Formula & Space group & System & Functional & Surface formation energy [J/m²] \\
\hline
FePd4 & I4/m & (121) surface & r²SCAN & 1.52 \\
Be₂GeN₂ & Cmc2₁ & (111) face & r²SCAN & 1.60 \\
tetragonal SiS₂ & I4̄2d & (112) face & r2SCAN+rVV10 & 0.80 \\
Ge5AsTe4 & I4/mmm & (103) surface & r2SCAN+rVV10 & 0.36 \\
GePoO₄ & I4₁/a & (103) face & r²SCAN & 0.76 \\
Cs₂Co₂PtTe₆ & P2₁/c & (100) face, no spin & GGA-PBEsol & 0.18 \\
PdPtSi & P-62m & (11-21) surface & r²SCAN & 1.51 \\
ScSi & I41/amd & (112) surface & r²SCAN & 1.22 \\